{"compound": "a free-standing (001) film of 6 cation layers cut from monoclinic (P21/c) Hf0.5Zr0.5O2", "system": "Hf and Zr in alternate planes, with 2 HF taken up on each face per 27 Å² cell", "method": "PBEsol on r2SCAN+rVV10 geometries", "remark": "not checked against measurements; sensitive to the arrangement of H", "magnitude of the difference between its faces' vacuum levels [eV]": 0.45}
{"compound": "isolated AlN(110) slab of 10 cation planes built from the B1 (Fm-3m) phase", "system": "double-sided adsorption, 2 HF per side per (2×2) cell of 46 Å²", "method": "r2SCAN on r2SCAN+rVV10 geometries", "remark": "not checked against measurements; sensitive to the arrangement of H", "magnitude of the difference between its faces' vacuum levels [eV]": 0.00}
{"compound": "a free-standing (001) film of 6 cation layers cut from tetragonal (P42/nmc) HfO2", "system": "indexed on a 3.6 × 3.6 × 5.2 Å cell, with 1 HCl taken up on each face per 25 Å² cell", "method": "r2SCAN+rVV10", "remark": "not checked against measurements; the film left that phase as it relaxed, and what it became depends on the search; sensitive to the arrangement of H", "magnitude of the difference between its faces' vacuum levels [eV]": 0.00}
{"compound": "self-standing CeO2(100) film of 6 cationic layers derived from the bulk Fm-3m fluorite structure", "system": "1 × (O → NH) per face per cell, cell area 29 Å²", "method": "PBEsol on r2SCAN+rVV10 geometries", "remark": "not checked against measurements; sensitive to the arrangement of H", "magnitude of the difference between its faces' vacuum levels [eV]": 0.00}
{"compound": "a free-standing (10-10) film of 10 cation layers cut from α (corundum, R-3c) Ga2O3", "system": "indexed on a 5.0 × 5.0 × 13.4 Å cell, with 3 H2O taken up on each face per 67 Å² cell", "method": "LDA on r2SCAN+rVV10 geometries", "remark": "not checked against measurements; sensitive to the arrangement of H", "magnitude of the difference between its faces' vacuum levels [eV]": 0.00}
{"compound": "6-cation-layer free-standing (001) slab of α-PbO2-structured GeO2 (Pbcn)", "system": "indexed with a = 4.3 Å, b = 5.3 Å, c = 4.8 Å, (2×1) slab, each surface with 5 adsorbed H2O per 46 Å²", "method": "PBEsol on r2SCAN+rVV10 geometries", "remark": "not checked against measurements; some molecules are loosely bound and turn easily; sensitive to the arrangement of H", "magnitude of the difference between its faces' vacuum levels [eV]": 0.00}
{"compound": "slab model of the orthorhombic Pbcn ZrO2 (111) surface (free-standing, 5 cation layers)", "system": "indexing cell 5.0 Å × 5.6 Å × 5.2 Å, HF uptake of 1 per 48 Å² per side", "method": "PBEsol on r2SCAN+rVV10 geometries", "remark": "not checked against measurements; the Pbcn crystal isn't quite a minimum; it may have no barrier to the lower form; sensitive to the arrangement of H; only metastable", "magnitude of the difference between its faces' vacuum levels [eV]": 0.52}